Calculations on the (100) surface of Cd5S3Se2 (I-4m2) (8.4 Å film) with DFT (r2SCAN) yield an electron affinity (EA) of 4.19 eV.
Calculations on rhombohedral CGe$_3$(11$\bar{2}$0) (R3m) (film 3.6 angstroms in thickness) with DFT (LDA) yield an electron affinity (EA) of 4.35 eV.